Computed values

Calculations on zinc blende AlN doped with 25% In on the cation sites (unstressed, disorder represented by a single Al36In12N48 quasirandom cell) with PBEsol (remark: not checked against measurements) yield an energy relative to the wurtzite phase of 31.5 meV per formula unit.